Simulation summary

Task: estimate the the Bethe-Salpeter equation (on r²SCAN's bands, from G0W0's gap) result for LiH3As2O7 in C2/m.
Answer: calculated optical gap (first bright exciton, based on the G₀W₀ band gap) 6.06 eV

Q: What does the Bethe-Salpeter equation (on r²SCAN's bands, from G0W0's gap) give for wurtzite LiCl (gap: G0W0)?
A: The calculated optical gap (first bright exciton, based on the G₀W₀ band gap) is 8.13 eV.

Task: estimate the the Bethe-Salpeter equation (on r²SCAN's bands, from G0W0's gap) result for P4O7S in Pmc21 (gap: G0W0).
Answer: calculated optical gap (first bright exciton, based on the G₀W₀ band gap) 5.39 eV

Task: estimate the the Bethe-Salpeter equation (on r²SCAN's bands, from G0W0's gap) result for Li4TiO4 in Cmcm (gap: G0W0).
Answer: calculated optical gap (first bright exciton, based on the G₀W₀ band gap) 5.90 eV